Computed values

- 2H-AlAgO2: HSE06 hybrid DFT (remark: doubtful: it includes the strain energy of another functional's geometry) formation energy from the elements -2.1 eV atom⁻¹
- rubidium potassium scandium chloride RbK2ScCl6 (space group R-3): r2SCAN meta-GGA ε(0) 6